Computed values

[r2SCAN] HgIn4As4Se in R3m, No. 160, elements: As and In: minimum As/In site-exchange energy = 2.47 eV